DFT results

crystal & space group & case & method & result \\
\hline
Na$_2$PtP & R3m & - & r2SCAN & cell volume per atom 19.0 Å³ per atom \\
NaBiBr₂F₂ & Pmma & - & PBE+D3 & density 5.91 g cm⁻³ \\
LiAgI$_2$ & I4$_1$/amd & - & r2SCAN+rVV10 & ΔE$_f$ -0.80 eV/atom \\
CsNbMoO6 & Ima2 & - & r2SCAN & magnetic moment per atom 0.00 μ_B/atom \\
BiPtSe & P2$_1$3 & - & r2SCAN & magnetic moment per atom 0.00 μ_B/atom \\
Li2CoCrO4 & P2/m & - & a learned potential, quasi-harmonic to first order, on a structure that the potential relaxed and DFT didn't & α$_L$ (directional avg., 300 K, ML potential) 11.9 ppm/°C; average coefficient of linear thermal expansion between 300 and 1000 K from a machine-learned interatomic potential 14.5 ppm/°C; average Grüneisen parameter at room temperature from a machine-learning potential 1.43; thermal pressure coefficient at room temperature from a machine-learning potential 5.09 MPa/K \\
BeSn(BO$_3$)F & P3 & - & HSE06 & calculated min. direct gap 4.87 eV \\
CsAc$_2$CuSeS$_3$ & Cmcm & element: Cu & PBEsol & minimum phonon frequency over Γ-point optical modes and cell-doubling zone-boundary modes (PBEsol) 21 cm⁻¹ \\